Computed values

orthorhombic Sr2Ba2LiB3N6 (Fmmm, No. 69) was studied in HSE12s (remark: doubtful: it includes the strain energy of another functional's geometry), where its energy relative to the composition-weighted average of LiSr4B3N6 and LiBa4B3N6 in their Im-3m forms equals -0.406 meV per atom.

rhombohedral Sr3BaLiB3N6 (R-3m, No. 166) was studied in GGA-PBEsol (remark: doubtful: the cell and its end members may not have kept one structure), where its energy relative to the composition-weighted average of LiSr4B3N6 and LiBa4B3N6 in their Im-3m forms equals -3.173 meV per atom.